Computed values

## single W adatom on the Al(111) surface whose outermost layer is one-quarter Pb
r²SCAN+rVV10 results
remark: the adatom is metastable, as it's lower once it enters or rearranges the surface; the added element's arrangement is assumed
shortest adatom–Al bond length at the global-minimum site: 2.51 angstrom
Δz from the clean surface's topmost atom, at the most stable binding site: 0.39 angstrom
Bader charge at the most stable site: -1.97 e
adatom local spin magnetic moment, magnitude, by Hirshfeld analysis at the energetically most favorable site: 0.69 Bohr magnetons